Simulation summary

With DFT-LDA, we obtain for AuMn5Pt4 (P4/mmm) (remark: not the ground state; doubtful) a spin polarization P close to the Fermi level of -39.86 %.
Calculations on gadolinium ditelluride (P4/nmm) (-1% uniaxial strain along [001]) with HSE06 hybrid DFT yield a spin polarization P close to the Fermi level of 12.52 % and a maximum local spin moment of 6.891 Bohr magnetons.